Within DFT-PBEsol, monoclinic TaNbBi₂ [Cm, no. 8] is found to have a mean distance from the Bi site to its 6 nearest neighbours of 2.856 Å.